DFT results

| compound | case | method | result |
|---|---|---|---|
| strontium- and hafnium-codoped wurtzite AlN, with 12.5% and 12.5% of cation sites occupied, respectively | stress-free, one quasi-random Al36Sr6Hf6N48 cell | r2SCAN+rVV10 | mean Born effective charge of Al (perpendicular to c) 2.62 e; mean Born effective charge of Al (along c) 2.73 e; mean Born effective charge of Hf (perpendicular to c) 3.52 e; mean Born effective charge of Hf (along c) 3.85 e; mean Born effective charge of Sr (perpendicular to c) 2.28 e; mean Born effective charge of Sr (along c) 2.27 e |
| cation–anion codoped Pca2₁ ZrO<sub>2</sub> (Al on 6.25% of cation sites, Cl on 3.12% of anion sites) | stress-free, one quasi-random Zr30Al2O62Cl2 cell | r2SCAN+rVV10 | mean Born effective charge of Al 3.32 e; mean Born effective charge of Zr 5.35 e; mean Born effective charge of O -2.66 e; mean Born effective charge of Cl -1.14 e |
| cation–anion codoped Pca2₁ Hf<sub>0.5</sub>Zr<sub>0.5</sub>O<sub>2</sub> (Al on 6.25% of cation sites, H on 3.12% of anion sites) | stress-free, one quasi-random Hf15Zr15Al2O62H2 cell | r2SCAN+rVV10 | mean Born effective charge of Al 3.39 e; mean Born effective charge of Hf 5.18 e; mean Born effective charge of Zr 5.29 e; mean Born effective charge of O -2.61 e; mean Born effective charge of H -0.92 e |
| strontium- and germanium-codoped wurtzite AlN, with 25% and 25% of cation sites occupied, respectively | stress-free, one quasi-random Al24Sr12Ge12N48 cell | r2SCAN+rVV10 | mean Born effective charge of Al (perpendicular to c) 2.64 e; mean Born effective charge of Al (along c) 2.75 e; mean Born effective charge of Sr (perpendicular to c) 2.31 e; mean Born effective charge of Sr (along c) 2.37 e; mean Born effective charge of Ge (perpendicular to c) 3.13 e; mean Born effective charge of Ge (along c) 3.08 e |